Simulation summary

crystal & space group & system & theory & remark & result \\
\hline
Mn2Hg2STe3 & R3m & - & DFT-r2SCAN & not the ground state & mean density of states in a window of roughly ±0.2 eV centred on E$_F$ 0.060 states/eV per atom; spin polarization near E$_F$ 52.19 %; maximum site-projected spin moment 4.411 Bohr magnetons \\
NbAu2Zn & Fm-3m & - & DFT-HSE06 & - & mean density of states in a window of roughly ±0.2 eV centred on E$_F$ 0.414 states/eV per atom; average Fermi velocity 5.577 10⁵ m/s \\
Cr3 Sb2 V3 & No. 155 & - & DFT-r2SCAN & doubtful: a missing or small moment may come from starting with too little spin, or none & mean density of states in a window of roughly ±0.2 eV centred on E$_F$ 0.773 states/eV per atom \\
Ag1 V3 & No. 221 & at a pressure of 5 GPa & PBEsol+SOC & - & mean density of states in a window of roughly ±0.2 eV centred on E$_F$ 1.640 states/eV per atom; average Fermi velocity 2.411 10⁵ m/s \\
Ag3 Cd1 La1 Si2 & No. 38 & keeping the LaCuAg$_3$Si$_2$ lattice & vdW-DF-C09 & doubtful: the k-mesh, or the interpolation on it, may be too coarse & mean density of states in a window of roughly ±0.2 eV centred on E$_F$ 0.311 states/eV per atom \\
Al2 Ba3 Ge2 & No. 71 & - & DFT-PBEsol & - & mean density of states in a window of roughly ±0.2 eV centred on E$_F$ 0.526 states/eV per atom; G$_{VRH}$ 21.16 GPa; E$_{Hill}$ 52.95 GPa; polycrystalline Poisson's ratio ν (Hill average) 0.251; polycrystalline longitudinal sound velocity 3.675 km/s; polycrystalline shear wave velocity 2.118 km/s \\
Al2 Ga2 N3 Sb1 & No. 160 & - & DFT-r2SCAN & - & mean density of states in a window of roughly ±0.2 eV centred on E$_F$ 0.131 states/eV per atom \\
Al1 Pt2 Ti1 & No. 123 & - & vdW-DF3-opt2 & - & mean density of states in a window of roughly ±0.2 eV centred on E$_F$ 0.732 states/eV per atom; average Fermi velocity 3.514 10⁵ m/s \\